{"compound": "NaLiTiN2", "space_group": "C2/m", "method": "r2SCAN", "energy above hull [meV/atom]": 34, "cohesive energy [eV/atom]": 4.44, "density [g/cm³]": 2.77}
{"compound": "K2NaUSe4", "space_group": "P2/m", "method": "r2SCAN+rVV10", "mean electron mass [m_e]": 8.90}